Computed values

[MACE-MPA-0 (machine-learned potential)] FeGa2S4, sheet, +2.25% biaxial strain in its plane: E(ε) − E(0) = 7.074 meV/atom, mean in-plane 2D stress (positive = tensile) = 2.950 N/m
[DFT-PBEsol] FePt₂Ni [Cmmm], +1% biaxial strain in the (001) plane: distance from iron to the furthest atom in its first coordination sphere = 2.728 Å, ε_zz (z normal to the (001) plane) = -0.754 %
[DFT-PBEsol] InAl₃O₆ [R3̄]: average electron effective mass = 0.36 mₑ
[DFT-PBEsol] TiSiO4 [Cmmm], -2.25% biaxial strain in the (010) plane, other dimensions held (remark: doubtful): direction-averaged optical dielectric constant = 5.679
[DFT-PBE] KS₄Cl [F4̄3m], at 4.5 GPa: DOS within ~0.2 eV of E_F = 1.075 states/eV per atom
[DFT-PBEsol] Sn₄STe₃ [Pm]: formation energy per atom = -0.31 eV atom⁻¹
[B3LYP] Ga2PSb [P-4m2]: computed E_g = 1.28 eV
[DFT-PBE] CdBr₂ (cadmium dibromide), two-dimensional crystal, on the lattice of CdCl2: VBM depth below vacuum = 7.05 eV